Calculated properties

Task: estimate the OFR2 result for Ta3TiV2C6 (space group P4mm).
Answer: ΔE_f -0.70 eV/atom

Q: What does DFT-HSE06 give for monoclinic KNa2TlBr4 (space group P2/m)?
A: The mean separation ⟨d⟩ between bromine and its 6 closest neighbors is 3.184 Å.

Task: estimate the BEEF-vdW result for tetragonal ordered PbS0.25Se0.5Te0.25 (space group P4/mmm).
Answer: ΔE_f -0.54 eV/atom

Q: What does DFT-r2SCAN give for BaLaZn3In (space group P3m1) (remark: doubtful: the cell and its end members may not have kept one structure)?
A: The mixing enthalpy with respect to P6/mmm BaLaZn4 and P6/mmm BaLaIn4 is -28.2 meV/atom.

Task: estimate the HISS+SOC result for tetragonal ordered Rb0.5Cs0.5Au2P (space group I-4m2).
Answer: computed energy gap 1.77 eV

Task: estimate the DFT-r2SCAN result for rhombohedral ordered Hg0.2Zn0.8Se0.2Te0.8 (space group R3m).
Answer: a 4.321 Å, lattice parameter c 53.17 Å, crystallographic density D_x 6.091 g/cm³ and mean nearest-neighbor separation 2.612 Å

Task: estimate the DFT-PBEsol result for orthorhombic In3BP3Sb (space group Amm2) (remark: without LO-TO splitting).
Answer: highest optical phonon frequency at Γ 596 cm⁻¹

Task: estimate the DFT-r2SCAN result for orthorhombic Mg2CdSe2Te (space group Cmc2_1) (uniaxial strain ε = -1% along [100]).
Answer: total (electronic + ionic) dielectric constant 8.0

Q: What does DFT-PBEsol give for cubic Zn4OTe3 (space group P-43m) (biaxial ε_∥ = +3%, (001) plane)?
A: The average volume per atom is 23.4 A^3/atom.

Q: What does DFT-PBEsol give for monoclinic ordered Cs0.4Li0.6At (space group C2/m) (biaxial ε_∥ = +1.2%, (100) plane)?
A: The strain-induced change in total energy is 0.484 meV/atom and the average in-plane stress (σ_xx + σ_yy)/2 (tensile > 0) is 0.160 GPa.

Task: estimate the PET-OMAD-S (machine-learned potential) result for monoclinic InGa4As3NSb (space group Cm).
Answer: average volume per atom 22.0 A^3/atom

Task: estimate the DFT-r2SCAN result for monoclinic Sr3LaO4 (space group C2/m).
Answer: N(E) within ~0.4 eV of E_F 0.223 states/eV per atom and largest normal-mode wavenumber at the simulation cell's Brillouin-zone center 378.0 cm⁻¹